Calculated properties

With DFT-PBEsol, we obtain for Pb on the Ga site (PbGa) in TiRhPdGa [I-4m2] (1-in-8 replacement) a DOS near EF (about ±0.4 eV) of 0.587 states/eV per atom.

With DFT-PBEsol, we obtain for Y4SbBi3 [P2/c] (remark: doubtful) a DOS near EF (about ±0.4 eV) of 0.159 states/eV per atom.